At the HSE level, P21/c Hf0.5Zr0.5O2 with 6.25% of the cations replaced by Ge and 6.25% by Ce (unstressed, disorder represented by a single Hf14Zr14Ge2Ce2O64 quasirandom cell) (remark: not checked against measurements) shows a tr(ε_∞)/3 of 4.42.
According to RPBE on r2SCAN geometries, the As recoil in cubic AlAs (aluminum arsenide) [No. 216] (46.9 eV transferred to an atom coordinated to 4 Al, single event, 144 atoms per cell, 0 K, initial momentum along [-0.08 -1 -0.75], 33° off the direction to a bonded atom, As lying 4.0 Å downrange at a lateral offset of 0.6 Å) (remark: not checked against measurements) has a highest potential energy of any trajectory frame, referenced to the ideal crystal of 30.10 eV.
At the ωB97M-V//ωB97X-D3(BJ) level, gaseous TeH(NHtBu) (name: (tert-butylamido)hydridotellurium) (remark: not checked against measurements; the ion is at best metastable) shows an ionization energy (adiabatic) of 7.53 eV.
At the HSE06 on r2SCAN geometries level, an In atom (bonded to 6 O at 2.12 to 2.26 Å) in amorphous In2O3 (a-In2O3) (defect-free quenched configuration #6) (remark: such values missed their lab check, which had only other elements; a learned potential made the glass) shows a QCC C_Q for In-115 of 177 MHz.
At the r2SCAN+rVV10 on rev-vdW-DF2 geometries level, an ordered monolayer of the aminosilane C15H33NSi (O-H* + R-SiMe2(NMe2) → O-SiMe2R* + HNMe2, R = undec-10-enyl) on hydroxylated α-Al2O3(0001), with 15.3 bridging OH per nm² (2.56 molecules per nm², 2 per cell) (remark: not checked against measurements) shows an average reaction energy per adsorbate (uncoated surface and gas as reference, negative = favourable) of -0.97 eV.
According to LDA on r2SCAN+rVV10 geometries, a shorted metal-ferroelectric-metal structure of Pca2_1 ZrO2(001) with Ti-terminated TiN(111) as top and bottom electrodes (8 cation planes thick, rock-salt TiN strained to fit the film, abrupt single-domain model, polarization counted from cubic fluorite, with 1/2 O removed and 1/2 N added for each outermost cation at its top interface, polarized away from the top interface) (remark: not checked against measurements; includes any change in the interface's reconstruction) has an energy change from the stoichiometric interface (relative to O2 and N2 at 0 K, uncorrected) of 2.09 eV per O replaced.
According to rev-vdW-DF2, the band of the O-H stretch of OH bonded to Si (one mode per cell) at the reacting site after the step O-H* + SiMe3(NMe2) → O-SiMe3* + HNMe2 on α-cristobalite SiO2(101) with a single-silanol density of 4.9 nm⁻² (lateral cell size 1.6 nm²) (remark: not checked against measurements; the product may have lower forms) has an IR intensity per cell with the field normal to the surface of 13 km/mol.
At the transition-state theory on r2SCAN+rVV10 level, the reaction CH3* + H* → CH4(g) (recombinative desorption) at two top atoms that face each other across a trough (Ga-CH3 and N-H) on otherwise clean GaN(10-10) (1.32 nm² cell) (remark: this method missed its lab check on barriers) shows a common logarithm of the reaction rate constant over the barrier (s⁻¹) at T = 700 °C of 5.8, a common logarithm of the reaction rate constant over the barrier (s⁻¹) at T = 900 °C of 7.1 and a common logarithm of the reaction rate constant over the barrier (s⁻¹) at T = 1100 °C of 8.0.
According to HISS + one-dimensional multiphonon theory with HSE06 coupling, O-site Se (SeO) in monoclinic zirconia (on O bonded to 3 Zr at 2.09 Å on average, magnetization 0 μB per cell at charge +2 and 1 μB per cell at charge +1, not the lowest-energy form at charge +2) (remark: it has rearranged away from the named sites; one charge is never the lowest (negative U); the host also self-traps holes; depends on where the coupling is taken; such values missed their lab check badly, and real capture can be far faster) has a direct NMP hole capture cross section, 300 K, charge state +1 of 1.3e-19 cm².
According to HSE06 ΔSCF on r2SCAN+rVV10 geometries, an O atom (bonded to O, and to Ge of the surface; one of 2 alike) of intact adsorbed O3 on bare Ge(100), with buckled dimers (p(2×2)) (coverage 0.78 per nm²) (remark: at best metastable, as a reacted form is lower; less sure, as electrons probably drifted into a level that the hole pulls down) has an O 1s BE (vs. E_vac of the adsorbate-free surface, one-point calibration to experiment) of 536.07 eV.
At the RPBE on rescaled r2SCAN geometries level, S bound to the Si vacancy in orthorhombic RhSi (rhodium silicide) [No. 62] (S coordinated by 6 Rh and 2 Si) (remark: not checked against measurements) shows a binding energy E_b between the vacancy and the S interstitial (zero-point vibrations omitted, positive if binding is favourable) of 4.88 eV and a trapping energy of interstitial sulfur at the vacancy (positive if trapping is favourable, including r2SCAN zero-point energy) of 4.91 eV.
According to DD-PBE0 on HSE06 geometries, Sn-site Zn (ZnSn) in rutile tin dioxide [No. 136] (charge +1, spin 3/2, about Cs symmetry, nucleus: Sn with 6 O at 2.01 to 2.15 Å, 2.15 Å from the atom with the most spin, mean of 2 alike) (remark: a lower, rearranged state exists; the isotropic part lacks core polarization) has an a_iso(¹¹⁹Sn) of 50.5 MHz and a ¹¹⁹Sn dipolar hyperfine coupling T (A∥ = a_iso + 2T) of 1.81 MHz.
According to r2SCAN+rVV10, a neutral Sc atom on Al's site in clean (11-20) surface of AlN (periodic cell with a 1.07 nm² cross section) has a change in the cell's outward dipole (with Sc in the top atomic layer, from the slab with Sc in the fifth atomic layer) of 0.26 e Å, a change in the cell's outward dipole (with Sc in the second atomic layer, from the slab with Sc in the fifth atomic layer) of -0.01 e Å, a change in the cell's outward dipole (with Sc in the third atomic layer, from the slab with Sc in the fifth atomic layer) of 0.02 e Å and a change in the cell's outward dipole (with Sc in the fourth atomic layer, from the slab with Sc in the fifth atomic layer) of -0.01 e Å.
According to G0W0@ωB97X-D3(BJ)//ωB97X-D3(BJ), gaseous WF5 (name: tungsten pentafluoride) (remark: not checked against measurements) has a vertical ionization energy from occupied level 7 (counted from the HOMO, degenerate levels as one) of 17.6 eV, a vertical ionization energy from occupied level 8 (counted from the HOMO, degenerate levels as one) of 18.1 eV, a vertical ionization energy from occupied level 9 (counted from the HOMO, degenerate levels as one) of 18.1 eV, a vertical ionization energy from occupied level 10 (counted from the HOMO, degenerate levels as one) of 18.6 eV, a vertical ionization energy from occupied level 11 (counted from the HOMO, degenerate levels as one) of 19.0 eV and a vertical ionization energy from occupied level 12 (counted from the HOMO, degenerate levels as one) of 36.1 eV.
At the G0W0@ωB97X-D3(BJ)//ωB97X-D3(BJ) level, gaseous Fe(CO)4(OH2) (name: aquatetracarbonyliron) (remark: not checked against measurements) shows a vertical ionization energy from occupied level 1 (counted from the HOMO, degenerate levels as one) of 7.6 eV, a vertical ionization energy from occupied level 2 (counted from the HOMO, degenerate levels as one) of 8.8 eV, a vertical ionization energy from occupied level 3 (counted from the HOMO, degenerate levels as one) of 14.3 eV, a vertical ionization energy from occupied level 4 (counted from the HOMO, degenerate levels as one) of 14.5 eV, a vertical ionization energy from occupied level 5 (counted from the HOMO, degenerate levels as one) of 15.4 eV and a vertical ionization energy from occupied level 6 (counted from the HOMO, degenerate levels as one) of 15.6 eV.
At the optB88-vdW on rev-vdW-DF2 geometries level, an ordered monolayer of the sulfonic acid C10H5F17O3S (R-SO3H → RSO3* + H*, R = 1H,1H,2H,2H-perfluorodecyl, H* on a surface anion) on adsorbate-free monoclinic HfO2(001) surface (coverage 3.79 molecules nm⁻², 1 per surface cell) (remark: not checked against measurements; the surface may rebuild to a lower form) shows an average reaction energy per adsorbate (uncoated surface and gas as reference, negative = favourable) of -4.23 eV.